{"formula": "non-crystalline In–Ga–Zn oxide with [In]:[Ga]:[Zn] = 10:1:1", "case": "O atom (bonded to 4 In at 2.12 to 2.27 Å), quenched structure 5, no defects", "xc": "LAK on r2SCAN geometries", "remark": "such values missed their lab check; a learned potential made the glass; the sign means little, as η is near 1", "¹⁷O quadrupole coupling constant (C_Q) [MHz]": 2.96}